r2SCAN+U predicts that Sr3Mn2O7 in I4/mmm has an enthalpy of formation of -2.7 eV per atom. r2SCAN+rVV10 predicts that LiSbSe2 in R-3m has an enthalpy of formation of -0.7 eV per atom. r2SCAN+U gives samarium manganite in P63cm an enthalpy of formation of -3.0 eV per atom. r2SCAN+rVV10 gives KH4Cl5 in P4/nbm an enthalpy of formation of -1.0 eV per atom. r2SCAN meta-GGA predicts that calcium metatantalate in Pmc21 has an enthalpy of formation of -3.3 eV per atom. r2SCAN+rVV10 gives yttrium borohydride in P-43m an enthalpy of formation of -0.3 eV per atom. vdW-DF3-opt2 gives CsRbO in R-3m an enthalpy of formation of -1.1 eV per atom. GGA-PBE gives LaEr3O3N2 in Cmcm an enthalpy of formation of -2.7 eV per atom. r2SCAN meta-GGA gives SrAuBi in P63mc an enthalpy of formation of -0.8 eV per atom. GGA-PBE predicts that LiZnGe in P-6m2 has an enthalpy of formation of -0.2 eV per atom. r2SCAN+rVV10 gives In2Se2S in R3m an enthalpy of formation of -0.7 eV per atom. r2SCAN meta-GGA gives CoNi4Al8 in R-3m an enthalpy of formation of -0.5 eV per atom. r2SCAN+rVV10 predicts that Ti(TeO3)2 in P21 has an enthalpy of formation of -1.9 eV per atom. r2SCANh predicts that SrLu2Al2O7 in Cmcm has an enthalpy of formation of -3.6 eV per atom. r2SCAN meta-GGA gives HfTaO4Cl in P-1 (no spin) an enthalpy of formation of -3.2 eV per atom. GGA-PBE gives HoRhPb in P-62m an enthalpy of formation of -0.6 eV per atom. r2SCAN meta-GGA gives KBaLu3O6 in C2 an enthalpy of formation of -3.3 eV per atom. r2SCAN+rVV10 gives BaZr2N3I in P4/nmm an enthalpy of formation of -1.7 eV per atom. r2SCAN+U gives Co4Fe5Ge3O16 in Cm an enthalpy of formation of -1.6 eV per atom. r2SCAN meta-GGA gives Fr5Pb2F9 in I4/mmm an enthalpy of formation of -2.7 eV per atom. r2SCAN meta-GGA gives Co3FeS8 in R-3 an enthalpy of formation of -0.5 eV per atom. HSE06+D3 predicts that antimony trifluoride in R-3 has an enthalpy of formation of -2.3 eV per atom. Experimentally, SbF3 (orthorhombic, Ama2) has a formation enthalpy of -915.5 kJ/mol (298 K). GGA-PBE gives La4Co3O10 in I4/mmm an enthalpy of formation of -2.4 eV per atom. GGA-PBE gives Cs4NaInTe4 in I222 an enthalpy of formation of -1.0 eV per atom.